An O atom (bonded to 1 In, 1 Ga and 2 Zn; 2.82 Å from the defect) at an O vacancy holding two H (charge +2; as one H on metal and a hydroxyl; the missing O was bonded to 2 In and 2 Ga; nearest metals Ga at 1.8 Å, Ga at 2.2 Å, In at 2.4 Å, In at 2.5 Å and Zn at 3.5 Å) in amorphous oxide with a metal composition of In:Ga:Zn = 4:2:3 was studied in LAK on r²SCAN geometries (remark: such values missed their lab check; a learned potential made the glass), where its NQCC C_Q for ¹⁷O equals -1.96 MHz. Bis(cyclopentadienyl)cobalt adsorbed on H/O/TiN(111) with a full O layer on the next-layer N sites and an H:O ratio of 1:3, H sitting on O (slab cell with a surface area of 0.93 nm²) was studied in r²SCAN+rVV10 (remark: not checked against measurements), where its energy of molecular adsorption, with negative values meaning bound equals -0.94 eV. an added nitrogen atom in amorphous WN (in one cell, at the most stable site, with nearby atoms W 2.00, W 2.09, W 2.17, W 2.23, W 2.33 Å away, without zero-point energy) was studied in r2SCAN (remark: not checked against measurements; a cell of the glass isn't fully settled; a learned potential made the glass), where its incorporation energy per atom at the most stable site (N₂ gas reference) equals -0.64 eV. The reaction [S]* + SiH3(NiPr2) → NiPr2* + [S]SiH3 (SiH3(NiPr2) = (diisopropylamino)silane) at a full inhibitor layer of butanethiol (bound by BuSH → C4H9* + S* + ½ H2; 2.7 per nm²) on bare W(110) (1.48 nm² cell, gas at 10 Pa) was studied in transition-state theory on r²SCAN+rVV10 (remark: not checked against measurements; from a constrained structure, not a true saddle; with estimated vibrations), where its lg(A/s⁻¹) for the forward reaction of the adsorbed reactant, T = 250 °C equals 13.1 and its lg(k/s⁻¹) for the reaction starting from the adsorbed state, 250 °C equals -31.9. Oxygen-site fluorine adjacent to a hydrogen interstitial in disilicon dinitride oxide (Cmc2₁, #36) (lowest-energy configuration for each charge state) was studied in HSE06 (remark: not checked against measurements), where its lowest eigenvalue of the elastic dipole tensor in charge state -2, with the Fermi level at the VBM (positive for lattice expansion) equals -7.1 eV, its elastic dipole tensor, middle principal component, q = -2, E_F at VBM, positive if the defect expands the lattice equals 4.7 eV and its largest principal value of the elastic dipole tensor in charge state -2 with the Fermi level at the VBM (positive for lattice expansion) equals 9.6 eV. Titanium-site cobalt in pentatitanium trisilicide (P6₃/mcm, #193) (lowest-energy inequivalent site) was studied in RPBE on r²SCAN geometries, where its atomic magnetic moment of cobalt equals 0.53 μ_B. Within r²SCAN molecular dynamics, one impact of a neutral 30 eV Ar atom on (0001) facet of a graphite crystal (incident along the normal, on a line that passes 0.70 Å from C at the top and 0.72 Å from C at the top, slab at 0 K) (remark: not checked against measurements; one trajectory, not a mean) is found to have a number of unhealed bond breaks in the slab of 0.00. the reaction (CH3)2NNH2* → N(CH3)2* + NH2* on Ru(0001) precovered with 1.9 (EtCp) per nm² (1.59 nm² cell) was studied in harmonic transition-state theory on RPBE//rev-vdW-DF2 (remark: may be too fast, as any rise to the separated fragments isn't counted; the reactant is unbound in this method, so this means little), where its log₁₀ of the forward rate constant k_f (s⁻¹) at 200 °C equals 8.9, its log₁₀ of the forward rate constant k_f (s⁻¹) at 300 °C equals 9.7 and its log₁₀ of the forward rate constant k_f (s⁻¹) at 400 °C equals 10.2.